When Ga substituting for Si in WCoGe2Si2 [P4/mmm] (25% Ga) is calculated with r²SCAN, the unit-cell parameter a is 3.255 Å, the unit-cell edge length c is 7.705 Å, the average distance from the impurity site to the 10 nearest atoms is 2.655 Å and the ΔV$_{atom}$/V$_{atom}$ is 1.233 %.
We ran r²SCAN on the (001) surface of Cr2Rh5 [C2/c] (6.7 Å film) (remark: doubtful) and found that its γ$_{surf}$ is 2.13 J m⁻².
We ran rev-vdW-DF2 on the (110) surface of Sr2GeN2 [Cmce] (4.8 Å film) (remark: doubtful: it includes the strain energy of another functional's geometry) and found that its γ$_{surf}$ is 0.79 J m⁻².
When the (001) surface of AgZn4 [C2/m] (5.5 Å film) is calculated with PBEsol (remark: doubtful), the DOS within ~0.2 eV of E$_{F}$ is 0.340 states/eV per atom.